NbSiC2 [P63mc] / PET-OMat-S (machine-learned potential) / volume: 12.5 Å³ per atom
Sr2RhMnO6 [No. 164] / PBE+U / net magnetic moment: 0.40 μB per atom
Pb11Bi [No. 25], ε_[001] = +0.8%, uniaxial / PET-MAD-S 1.6 (machine-learned potential) / volume: 31.5 Å³ per atom
HfNb2CN2 [No. 156] / PET-OMAD-S (machine-learned potential) / volume: 11.0 Å³ per atom